Task: estimate the HSE06 on r2SCAN+rVV10 geometries result for an M-phase (P21/c) ZrO2 (001) film with 6 layers of metal ions and vacuum on both sides (uncapped, biaxial strain: +1.5%) (remark: not checked against measurements; the k-mesh can miss a band edge).
Answer: ionisation energy (mean of both faces) 7.90 eV, electron affinity (mean of both faces) 2.89 eV and theoretical band gap (counting any surface states) 5.0 eV

Task: estimate the r2SCAN+rVV10 result for a free-standing (011) film of 8 cation layers cut from monoclinic (P21/c) HfO2 (in-plane lattice relaxed, with areas as cut, bare) (remark: the same calculation in HSE06 missed its lab check; the k-mesh can miss a band edge).
Answer: ionisation energy (from the bulk band edge, mean of both faces) 6.45 eV

Q: What does r2SCAN+rVV10 give for a freestanding (110)-oriented tetragonal Hf0.5Zr0.5O2 (P42/nmc) thin film with a thickness of 6 cation layers (indexed on a 3.6 × 3.6 × 5.2 Å cell, Hf and Zr in alternate planes, in-plane lattice relaxed, with areas as cut, bare) (remark: the same calculation in HSE06 missed its lab check; the k-mesh can miss a band edge)?
A: The ionisation energy (from the bulk band edge, mean of both faces) is 8.27 eV.